{"compound": "amorphous InGaZnO4 of low density (4.75 g/cm³)", "system": "Zn atom (bonded to 4 O at 1.91 to 2.13 Å), defect-free, quenched sample 2", "method": "r2SCAN meta-GGA", "remark": "such values missed their lab check; a learned potential made the glass", "quadrupole coupling C_Q of ⁶⁷Zn [MHz]": 23.2, "field-gradient asymmetry η": 0.85}